Calculated properties

DFT-r2SCAN run on Ga2N (P21) finished: average volume per atom = 14.1 Å³/atom
DFT-r2SCAN run on La2MnIrN4 (P4/mmm) finished: energetic preference for ferromagnetism over the lowest-lying alternative ordering = -210.8 meV per magnetic atom
DFT-r2SCAN run on Ca5Cu4S7 (P-3m1) finished: ΔHf = -1.61 eV per atom
GW (G0W0@r2SCAN) run on AlO(NO3) (P21), start: r²SCAN finished: calculated bandgap energy = 7.71 eV
PET-MAD, harmonic, on a structure that the potential relaxed and DFT didn't run on Ga3N2 (P3m1) finished: lowest Γ-point optical phonon frequency from a machine-learned potential (negative if imaginary) = 8 cm-1, ML-potential frequency of the top Gamma-point phonon excluding the LO shift = 710 cm-1, phonon ω_min over cell-doubling q (ML potential, < 0 if imaginary) = -70 cm-1, MLIP minimum phonon frequency ω_min (negative if imaginary, otherwise 0) = -70 cm-1, upper limit of the phonon spectrum predicted by an ML potential = 718 cm-1
DFT-r2SCAN run on RbTiTe2 (R-3m) (remark: the magnetic order is undecided) finished: maximum magnetic moment on an individual atom = 0.99 μ_B, volume magnetization μ0M = 0.09 T, magnitude of the spin polarisation of the Fermi-level density of states = 100 %
DFT-r2SCAN run on Pd2O3 (Cmmm) (remark: the magnetic order is undecided) finished: magnetization M = 0.03 μ_B/atom
DFT-r2SCAN run on K2GeSi (P23) finished: average volume per atom = 31.9 Å³/atom
DFT-HSE06 run on K2RuNbO6 (Fm-3m) finished: magnetization M = 0.00 μ_B/atom
derived from DFT (r2SCAN) run on Na2Se2O7 (P-1) finished: Eg (r2SCAN starting point of G0W0) = 3.88 eV
DFT-r2SCAN run on Cs2Ag4CdFe6F26 (C2/m) finished: stabilisation energy of the lowest-energy order found (collinear or non-collinear) with respect to the candidate's own magnetic order = 11.0 meV per magnetic atom, energy lowering due to spin noncollinearity with the structure frozen = 10.1 meV per magnetic atom, energy gain of noncollinear order over the lowest collinear state = 11.0 meV per magnetic atom, energy lowering from the most stable planar or collinear to a non-coplanar spin structure = 0.0 meV per magnetic atom, stabilization energy of the lowest collinear or noncollinear state relative to the ferromagnet = 89 meV per magnetic atom
DFT-r2SCAN run on NaTaWN4 (Pna21) finished: mass density = 6.05 g/cm^3, ΔE vs. competing phases = 56 meV atom⁻¹, atomisation energy per atom = 5.95 eV per atom
DFT-r2SCAN run on Gd6WO12 (R-3) finished: average volume per atom = 14.1 Å³/atom
r2SCAN+rVV10 run on ZrNbFe2Ru2Sn2(112) slab (P-4m2) finished: γ_surf = 2.00 J/m2
DFT-r2SCAN run on Al2O(P2O7) (Imm2) finished: ΔHf = -2.75 eV per atom [observed: AlPO4 (phase not stated): formation enthalpy = -1733.8 kJ/mol (single crystal, 298 K)]
DFT-r2SCAN run on ScNb3Mn4Be4 (Pmm2), (021) surface finished: γ_surf = 2.27 J/m2